DFT results

Within one-shot HSE06 on r²SCAN+rVV10 orbitals and geometries, a free-standing (011) film of 8 cation layers cut from polar orthorhombic (Pca21) ZrO2 (polar axis c, with 1 × (3 O replaced by 2 N) on each face per 38 Å² cell) (remark: not checked against measurements; it may have no barrier to the lower form; only metastable; the k-mesh can miss a band edge) is found to have an ionization energy I at the face with positive polarization charge of 5.14 eV, an ionization potential (IP) of the negative polar face of 6.08 eV, an electron affinity (positive polarization face) of 1.83 eV, an electron affinity of the negative polar surface of 2.77 eV and a calculated VBM–CBM gap (counting any surface states) of 3.31 eV.